Simulation summary

Hf3NbN4 in Pmm2 by AM05 => density of electronic states g(E) within roughly 0.2 eV on either side of the Fermi level 0.586 states/eV per atom